DFT results

[r2SCAN+U] monoclinic PuGaPbO5 [C2/c, #15]: saturation magnetic polarisation Js = 0.29 T
[r2SCAN] monoclinic Au11MgSr [C2/m, #12]: mean atoms-in-molecules (AIM) basin volume for Sr = 18.1 Å^3, mean atoms-in-molecules (AIM) basin volume for Mg = 5.3 Å^3, mean atoms-in-molecules (AIM) basin volume for Au = 20.7 Å^3
[HSE06] YbYCl6 [C2]: calculated electronic band gap = 3.5 eV
[r2SCAN] rhombohedral Ag2Sc2C [R-3m, #166]: R(450 nm) = 41 %, R(550 nm) = 51 %, R(633 nm) = 52 %, R(650 nm) = 51 %
[r2SCAN] monoclinic SnPO4 [P21/c, #14]: hole effective mass along b = 4.2 m_0, mh at 8° to [001] = 7.5 m_0, hole eff. mass (8° from bc-plane normal) = 12 m_0
[r2SCAN+rVV10] orthorhombic K4I3Cl [Cmmm, #65]: ΔE(VB1–VB2) = 0.02 eV
[r2SCAN+rVV10] monoclinic La4PTeSe2 [P2/m, #10]: E_f = -2.1 eV per atom
[HSE06] monoclinic Sr5BaTe6 [C2/m, #12]: calculated min. direct gap = 2.97 eV, calculated fundamental gap including spin–orbit effects = 2.11 eV, calculated spin-orbit-corrected direct band-gap energy = 2.78 eV
[r2SCAN] PdAs2 [C2/c]: Pugh ratio (K/G) = 1.91, longitudinal speed of sound = 4.60 km/s, transverse elastic wave velocity vt = 2.55 km/s, mean acoustic wave velocity = 2.84 km/s, ΘD = 312 K, minimum lattice thermal conductivity = 0.73 W/m-K
[r2SCAN+rVV10] monoclinic ULa2Cs3S6 [C2/m, #12]: electron mass parallel to the a-axis = 0.50 m_0, me* along b = 0.55 m_0, conduction-band effective mass normal to the (001) plane = 0.62 m_0
[r2SCAN] monoclinic Ni7Ti3 [C2/m, #12]: σ_abs/V for a small spherical nanoparticle in water at λ = 400–700 nm = 8.3 μm²/μm³, σ_abs/V for a small spherical nanoparticle in water at λ = 700–1350 nm = 3.0 μm²/μm³
[r2SCAN] TmPtP [P-6m2]: nearest-neighbour bond length d(Pt–P) = 2.35 angstrom, nearest-neighbour bond length d(Tm–Pt) = 3.03 angstrom